LiCuGa2O4 [P-6m2] was studied in DFT-r2SCAN, where its mean electron mass equals 0.39 electron masses.
Within DFT-r2SCAN, CrP2 [P-6m2] (remark: doubtful: the gap is so narrow that the bands may be inverted) is found to have a mean electron mass of 0.56 electron masses.
MgCu2SiS2Te2 [C2] was studied in DFT-PBEsol, where its mean electron mass equals 0.16 electron masses.
NaHSe [P21/m] was studied in r2SCAN+D3(BJ), where its mean electron mass equals 0.31 electron masses.
Na3Sr3Zn3Bi2As [Imm2] was studied in optPBE-vdW (remark: doubtful: the gap is so narrow that the bands may be inverted), where its mean electron mass equals 0.21 electron masses.
Within DFT-HSE06, CaMgS2 [Cmcm] is found to have a mean electron mass of 0.53 electron masses.
Within DFT (LDA), Al2GaSbAs2 [P1] is found to have a mean electron mass of 0.09 electron masses.
BaCu2SiS4 [I-42m] was studied in DFT-PBEsol, where its mean electron mass equals 0.26 electron masses.
Within DFT-r2SCAN, ScAg2InO4 [P-3m1] is found to have a mean electron mass of 0.40 electron masses.
Within DFT-PBEsol, GaSc2Al3N6 [P3m1] is found to have a mean electron mass of 0.46 electron masses.
Within SCAN+rVV10, CsRbAsBr5 [Imm2] (remark: doubtful) is found to have a mean electron mass of 0.68 electron masses.
Ge9Si [R3m] was studied in DFT (LDA) (remark: doubtful), where its mean electron mass equals 0.11 electron masses.